[r²SCAN] zinc substituted for copper at the (112)[11̄0] symmetrical tilt grain boundary in theta-CuAl₂, areal solute density 1/0.83 nm⁻² (remark: not checked against measurements): E_seg at the most stable segregation site, relative to a substitutional site in bulk CuAl₂ (negative if bound) = -0.15 eV
[r²SCAN] substitutional Cl at an Al site of the coincidence interface joining Al-terminated θ-phase CuAl₂(001) to N-terminated WC-structured TaN(0001), 1 solute per 1.08 nm², 3:15 surface unit cell match, twist angle 15°, TaN strain 0.1% and -3.7% (remark: not checked against measurements; an idealized interface, with no sites tried inside the TaN; may depend strongly on the coverage; the solute relaxes over 1 Å off that site): E_seg at the most stable segregation site, relative to a substitutional site in bulk CuAl₂ (negative if bound) = -1.57 eV